Computed values

NaFeH$_3$ (#194), AFM ↑↓↑↓; DFT-LDA (remark: doubtful: the result may have an error that comes from the set-up or the analysis); maximum spin magnetic moment on a single atom 0.000 μB
EuHCl (P4/nmm); PBE0; maximum spin magnetic moment on a single atom 6.814 μB